Simulation summary

1. La3Fe2B2N3(100) surface [#139], 7.3 Å slab: PET-OMat-S (machine-learned potential) surface energy 1.30 J/m2
2. Ta2WTiC4 [I-4m2], (100) surface, 4.4 Å film: r2SCAN+SOC (remark: doubtful: it includes the strain energy of another functional's geometry) surface energy 1.68 J/m2